Computed values

- La2AuAl7 (P4mm, no. 99): AM05 D(E) averaged from about 0.4 eV below to about 0.4 eV above EF 0.407 states/eV per atom